| compound | space group | system | method | remark | electron effective mass m* [mₑ] |
|---|---|---|---|---|---|
| LiCs2NF6 | Fm-3m | external pressure of 6 GPa | HSE | - | 1.66 |
| C5N4 | R3c | +4.5% shear deformation between [1-100] and [11-20] | rev-vdW-DF2 | doubtful | 2.17 |
| SnCa3F2 | Cmcm | - | GGA-PBEsol | doubtful | 0.45 |
| Ag2KCs3P2 | Pm | - | LDA | doubtful | 0.31 |
| AlLi2H5 | P4/mmm | - | HSE | - | 0.64 |
| V2Mg2O7 | C2/m | - | HSE | doubtful | 2.05 |
| GaAl5N5As | P1 | biaxially strained by +2.4% in the (001) plane, cell otherwise fixed | r²SCAN+D3(BJ)-ATM | - | 0.24 |
| MgZn5O6 | C222 | +0.8% biaxial strain in the (010) plane | vdW-DF-cx | - | 0.19 |
| Cd3PbSeTe3 | Pmm2 | biaxially strained by +1% in the (001) plane, cell otherwise fixed | GGA-PBEsol | - | 0.25 |
| LaAsO3 | R3m | - | LDA | doubtful: it relaxed to a cell whose proportions differ from the given one's by over 8% | 1.03 |
| Pb4Sb6S13 | P1 | external pressure of 1 GPa | rVV10 | - | 0.38 |
| tetragonal BiOBr | - | - | HSE06+D3 | - | 0.35 |
| LaYScAlO6 | R3 | -1.5% uniaxial strain along [11-20], other dimensions held | GGA-PBEsol | doubtful | 3.14 |
| NaGeBiTe3 | P3m1 | - | SCAN | - | 0.18 |
| GaScY2N4 | Fmmm | - | GGA-PBEsol | - | 0.21 |
| CBrAs | R3m | - | r²SCAN+rVV10 | doubtful | 1.05 |
| RbSeO2F | P2_1/m | +1.6% biaxial strain parallel to (001) | HSE | doubtful | 1.23 |
| C7H6N4O | P-1 | - | r²SCAN+rVV10 | doubtful | 5.14 |
| CsIF6 | R-3 | - | GGA-PBEsol | - | 2.43 |
| Ba5N2SeS | Cm | - | GLLB-SC | - | 0.58 |
| Sr3WO6 | Fm-3m | on the lattice of Ba3WO6 | GGA-PBEsol | - | 0.79 |
| Pb5SnSeTe5 | Cm | - | TPSS | doubtful | 0.14 |
| Zr3Cd2O8 | C2/m | biaxially strained by +1.5% in the (010) plane, cell otherwise fixed | r²SCAN | - | 0.49 |
| ZnHg2Be2Te5 | I-4m2 | - | GGA-PBEsol | - | 0.08 |